1. TiI4* dissociation to TiI3* + I* over Cl-precovered (10.3 nm⁻²), Si-terminated C54-TiSi2(111), 1.36 nm² cell: r2SCAN+rVV10//rev-vdW-DF2 (remark: the same calculation in rev-vdW-DF2 missed its lab check on clean surfaces' barriers; the layer has a lower arrangement that the search missed; the surface itself rearranges; counts from the reactant's rearranged layer; the top may be too high, as its layer is in a higher form than the reactant's; may include a further rebuilding of the surface; it binds differently on the clean surface; the clean surface's value is doubtful) transition-state energy relative to that on the clean surface, both referenced to the gas phase 2.25 eV